Task: estimate the PBE+D3(BJ) result for Sn5ZnO6 (Pmm2) (+1% uniaxial strain parallel to [010]).
Answer: computed minimum direct energy gap 1.420 eV